Computed values

The reaction O-[C3H9Si]* + CoCp(CO)2 → O-Co(CO)2* + [C3H9Si]C5H5 (CoCp(CO)2 = dicarbonyl(cyclopentadienyl)cobalt) at a full inhibitor layer of (dimethylamino)trimethylsilane (bound by SiMe3(NMe2) + H* → SiC3H9* + C2H7N; 2.8 per nm²), less one molecule per cell, on amorphous SiO2 with 4.1 OH per nm² (1.45 nm² cell) was studied in r²SCAN+rVV10 (remark: not checked against measurements; from a constrained structure, not a true saddle; one patch of a glass that a learned potential made; the slab has a lower form), where its transition-state energy (relative to the separated reactants) equals 3.44 eV and its activation barrier (from the adsorbed state) equals 4.08 eV.
The reaction Hf(NEtMe)4 → C12H31HfN4* + H* (by C-H scission; Hf(NEtMe)4 = tetrakis(ethylmethylamido)hafnium) at a full inhibitor layer of aniline (bound by aniline → C6H6N* + ½ H2; 2.7 per nm²) on W (110), bare (in-plane cell area 1.48 nm²) was studied in r²SCAN+rVV10 (remark: not checked against measurements), where its transition-state energy (relative to the separated reactants) equals -0.09 eV, its activation barrier (from the adsorbed state) equals 0.95 eV and its shift of the transition-state energy by the inhibitor (inhibited less uninhibited surface, each at its best site) equals 3.32 eV.
Within r²SCAN+rVV10, the reaction [C2H2N3]* + Mo(CO)6 → [C2H2N3]Mo(CO)5* + CO at a full inhibitor layer of 1,2,4-triazole (bound by triazole → C2H2N3* + ½ H2; 5.6 per nm²) on bare TiN(100) surface (in-plane cell area 1.78 nm²) (remark: not checked against measurements; from a constrained structure, not a true saddle) is found to have a transition-state energy (relative to the separated reactants) of 0.57 eV and an activation barrier (from the adsorbed state) of 1.24 eV.
Within r²SCAN+rVV10, the reaction Ru(dmpd)2 → C14H21Ru* + H* (by C-H scission; Ru(dmpd)2 = bis(2,4-dimethylpentadienyl)ruthenium) at a full inhibitor layer of aniline (bound by aniline → C6H6N* + ½ H2; 5.4 per nm²) on bare Cu(111) (1.48 nm² cell) (remark: not checked against measurements; a surface atom is drawn up, over an unknown barrier; from a constrained structure, not a true saddle) is found to have a transition-state energy (relative to the separated reactants) of 3.34 eV, an activation barrier (from the adsorbed state) of 3.86 eV and a shift of the transition-state energy by the inhibitor (inhibited less uninhibited surface, each at its best site) of 3.33 eV.
Within rev-vdW-DF2//r²SCAN+rVV10, the reaction Hf(NMe2)4 → Hf(NMe2)3* + NMe2* (Hf(NMe2)4 = tetrakis(dimethylamido)hafnium) at a full inhibitor layer of aniline (bound by aniline + OH* → C6H6N* + H2O; 4.6 per nm²) on hydroxylated monoclinic HfO2(-111), with 2.3 terminal OH and 2.3 bridging OH per nm² (1.31 nm² cell) (remark: not checked against measurements; from a constrained structure, not a true saddle; the inhibitors move aside, over an unknown barrier) is found to have a transition-state energy (relative to the separated reactants) of 11.70 eV, an activation barrier (from the adsorbed state) of 12.25 eV and a shift of the transition-state energy by the inhibitor (inhibited less uninhibited surface, each at its best site) of 13.38 eV.
Within r²SCAN+rVV10, the reaction [C2H3O2]* + Ru(acac)3 → acac* + [C2H3O2]Ru(acac)2* (Ru(acac)3 = tris(acetylacetonato)ruthenium) at a full inhibitor layer of acetic acid (bound by AcOH → C2H3O2* + ½ H2; 7.6 per nm²) on Ru (0001), bare (in-plane cell area 1.57 nm²) (remark: not checked against measurements; a structure isn't fully relaxed; a surface atom is drawn up, over an unknown barrier; from a constrained structure, not a true saddle) is found to have a transition-state energy (relative to the separated reactants) of 5.41 eV and an activation barrier (from the adsorbed state) of 6.03 eV.